Calculated properties

* PdAu4 [C2/m], (001) surface, 18.0 Å film: revPBE density of states within about 0.2 eV of the Fermi energy 0.333 states/eV per atom
* CdHg2Te3 (cadmium mercury telluride) [P3m1], Sb-on-Te substitution (next to 1 Cd and 3 Hg), 1 in 12: DFT (r2SCAN) a 4.629 Å, c lattice constant 11.40 Å, average bond length at the dopant site (4 nearest neighbors) 2.745 Å, atomic volume change ΔΩ/Ω0 -0.664 %
* cubic barium fluoride, (111) surface, 18.0 Å film: HSE06@PBE E_vac − E_CBM 0.9 eV
* ordered Zn0.75Cd0.25P2 [C222]: DFT-PBEsol average electron effective mass 0.27 m0
* LaYTa2O8 (lanthanum yttrium tantalum oxide) [P2], W-on-Ta substitution (site 1 of 2), 1 in 4: DFT-PBEsol cell spin magnetic moment 1 μB, largest local spin magnetic moment μ_spin 0.672 μB
* Re1 S1 Te1 [I-4m2], neutral S monovacancy, 24-atom cell, from the pure elements: PET-OMat-S+D3(BJ) (machine-learned potential) formation energy 3.7 eV
* Hf2TiC3 (hafnium titanium carbide) [P-3m1], (10-10) surface, 5.6 Å film: DFT-PBE surface energy γ 3.7 J/m²
* NbVC (niobium vanadium carbide) [P3m1], (11-20) surface, 4.5 Å film: DFT (r2SCAN) density of states within about 0.2 eV of the Fermi energy 0.811 states/eV per atom